DFT results

Within DD-PBE0 on HSE06 geometries, Zn on Ga's site next to interstitial F in wurtzite GaN (space group P63mc) (charge -1, spin 1/2, about Cs symmetry) is found to have a total spin population on the F atoms of 0.07 electrons, a total spin population on the Ga atoms of -0.01 electrons, a total spin population on the N atoms of 0.93 electrons and a total spin population on the Zn atoms of 0.00 electrons.
Within RPBE on r2SCAN geometries, vacancy-mediated migration of indium in cubic Al2Pt (space group Fm-3m) (replacing aluminum, with an aluminum-site vacancy as its partner) (remark: not checked against measurements) is found to have a solute–vacancy binding energy (positive = attractive) of 0.20 eV.